IrBr<sub>2</sub>I<sub>2</sub> (Cmmm, No. 65) by rev-vdW-DF2 => ΔE<sub>f</sub> -0.5 eV/atom
yttrium titanium nitride Y<sub>3</sub>TiN (Pm-3m, No. 221) by DFT-PBEsol (remark: doubtful) => ΔE<sub>f</sub> -0.5 eV/atom
platinum silver fluoride PtAgF<sub>6</sub> (P-31c, No. 163) by SevenNet-l3i5 (machine-learned potential) => ΔE<sub>f</sub> -1.3 eV/atom
Ta<sub>2</sub>InSe<sub>2</sub>S<sub>2</sub> (Cm, No. 8) by DFT-r2SCAN => ΔE<sub>f</sub> -1.0 eV/atom
SnTiSSe<sub>3</sub> (Pm, No. 6) by r²SCAN+rVV10 => ΔE<sub>f</sub> -0.9 eV/atom
intermetallic TaMoCo<sub>6</sub> (I4mm, No. 107) by SevenNet-0 (machine-learned potential) => ΔE<sub>f</sub> -0.1 eV/atom
yttrium nickel germanide YNi<sub>2</sub>Ge<sub>2</sub> (I4/mmm, No. 139) by DFT-PBEsol => ΔE<sub>f</sub> -0.7 eV/atom
KNaLiCu3P2 (R3m) by vdW-DF-cx => ΔE<sub>f</sub> -0.3 eV/atom
Li2BaSnSTeSe2 (Cm) by DFT-PBEsol => ΔE<sub>f</sub> -1.1 eV/atom
iridium zinc germanide IrZn<sub>2</sub>Ge (P6<sub>3</sub>/mmc, No. 194) by DFT (LDA) (remark: doubtful: it includes the strain energy of another functional's geometry) => ΔE<sub>f</sub> -0.2 eV/atom
cesium lanthanum tantalum oxide CsLaTa<sub>2</sub>O<sub>6</sub> (Fm-3m, No. 225) by AM05 (remark: doubtful: it includes the strain energy of another functional's geometry) => ΔE<sub>f</sub> -2.6 eV/atom
ZrTe (zirconium monotelluride) (P-6m2, No. 187) by r²SCAN+D3(BJ)-ATM => ΔE<sub>f</sub> -1.1 eV/atom
Ag1 As2 Cs4 Cu1 (C2/m) by WC (remark: doubtful: it includes the strain energy of another functional's geometry) => ΔE<sub>f</sub> -0.4 eV/atom
intermetallic PtAuPb<sub>2</sub> (P-3m1, No. 164) by WC => ΔE<sub>f</sub> -0.2 eV/atom
MgPd2Ag (Fm-3m) by RPA@r²SCAN => ΔE<sub>f</sub> -0.5 eV/atom
intermetallic Ca<sub>8</sub>Hg<sub>6</sub>AlCd (Cmmm, No. 65) by vdW-DF-C09 (remark: doubtful: it includes the strain energy of another functional's geometry) => ΔE<sub>f</sub> -0.6 eV/atom
tin lead oxide SnPb<sub>2</sub>O<sub>4</sub> (Pmc2<sub>1</sub>, No. 26) by DFT-r2SCAN => ΔE<sub>f</sub> -1.2 eV/atom
Zn<sub>3</sub>SSe<sub>2</sub> (P3m1, No. 156) by AM05 (remark: doubtful: it includes the strain energy of another functional's geometry) => ΔE<sub>f</sub> -0.6 eV/atom
intermetallic ZrCu<sub>4</sub>Zn (F-43m, No. 216) by RPA@r²SCAN => ΔE<sub>f</sub> -0.2 eV/atom
Pb2TiBiSe6 (R-3) by DFT-PBEsol => ΔE<sub>f</sub> -0.5 eV/atom
scandium nitride Sc<sub>2</sub>N<sub>3</sub> (P-3m1, No. 164) by OFR2 => ΔE<sub>f</sub> -0.8 eV/atom
beryllium lead sulfide Be<sub>2</sub>PbS<sub>3</sub> (P-3m1, No. 164) by SCAN (remark: doubtful: it includes the strain energy of another functional's geometry) => ΔE<sub>f</sub> -0.5 eV/atom
magnesium scandium zirconium oxide MgSc<sub>2</sub>ZrO<sub>6</sub> (R3, No. 146) by SCAN => ΔE<sub>f</sub> -3.7 eV/atom
intermetallic WCo<sub>2</sub> (Fd-3m, No. 227) by PET-OMat-S (machine-learned potential) => ΔE<sub>f</sub> 0.0 eV/atom
rubidium sodium copper phosphide RbNa<sub>2</sub>Cu<sub>3</sub>P<sub>2</sub> (R-3m, No. 166) by DFT-HSE06 => ΔE<sub>f</sub> -0.4 eV/atom
niobium molybdenum chromium nitride Nb<sub>2</sub>MoCrN<sub>4</sub> (P-6m2, No. 187) by RPA@r²SCAN => ΔE<sub>f</sub> -0.7 eV/atom
Pb<sub>3</sub>Sn<sub>2</sub>Se<sub>2</sub>Te<sub>3</sub> (C2/m, No. 12) by rVV10 (remark: doubtful: it includes the strain energy of another functional's geometry) => ΔE<sub>f</sub> -0.4 eV/atom
cobalt palladium germanide Co<sub>3</sub>PdGe<sub>4</sub> (C2/m, No. 12) by DFT (LDA) (remark: doubtful: it includes the strain energy of another functional's geometry) => ΔE<sub>f</sub> -0.3 eV/atom
intermetallic BaMg<sub>5</sub>Cd<sub>2</sub> (Immm, No. 71) by DFT-PBEsol => ΔE<sub>f</sub> -0.1 eV/atom
Hg2PbS3 (P-3m1) by DFT-HSE06 (remark: doubtful: it includes the strain energy of another functional's geometry) => ΔE<sub>f</sub> -0.2 eV/atom
copper cobalt selenide Cu<sub>2</sub>CoSe<sub>3</sub> (Pmmn, No. 59) by DFT-r2SCAN => ΔE<sub>f</sub> -0.1 eV/atom
Ge<sub>2</sub>Sn<sub>3</sub>S<sub>6</sub>Se<sub>4</sub> (P3m1, No. 156) by vdW-DF2 => ΔE<sub>f</sub> -0.2 eV/atom